Simulation summary

Within HSE06 with spin-orbit coupling where it matters, at 300 K, CdGa4Sb4Se (R3m) is found to have a HSE06 electron DOS mass of 0.05 m₀.

delafossite GaCuO$_{2}$ was studied in HSE06, where its HSE06 electron DOS mass equals 0.47 m₀, its n-type Fermi surface complexity factor N$_{v}$*K* from HSE06 equals 1, its smallest principal electron effective mass (HSE06) equals 0.39 m₀, its maximum eigenvalue of the electron effective mass tensor at the HSE06 level equals 0.54 m₀, its assured HSE06 conduction-band complexity factor equals 1 and its assured DOS mass m$_{d}$* for electrons from HSE06 equals 0.47 m₀.

Within HSE06 with spin-orbit coupling where it matters, at 300 K, Ag2ReCl6 (R-3) (remark: without spin-orbit coupling) is found to have a HSE06 electron DOS mass of 3.62 m₀.

Within HSE06 with spin-orbit coupling where it matters, at 300 K, Ga3O3N (R-3m) is found to have a HSE06 electron DOS mass of 0.25 m₀.

Within HSE06 with spin-orbit coupling where it matters, at 300 K, SrAu2SiSe4 (C2221) (carriers: electrons) is found to have a HSE06 electron DOS mass of 0.30 m₀.

InZn$_{2}$AgTe$_{4}$ (I-42m, #121) was studied in HSE06 with spin-orbit coupling where it matters, at 300 K, where its HSE06 electron DOS mass equals 0.10 m₀.

Within HSE06 with spin-orbit coupling where it matters, at 300 K, MoYO$_{3}$ (Pnma, #62) (remark: without spin-orbit coupling) is found to have a HSE06 electron DOS mass of 1.11 m₀.